Simulation summary

Crystal, Symmetry, Theory, Remark, Calculated smallest direct gap [eV]
K3SmU2S6, C2/m, hybrid DFT (HSE06), 4f levels left out, 0.74
Li4CuO3, Cc, hybrid DFT (HSE06), -, 3.16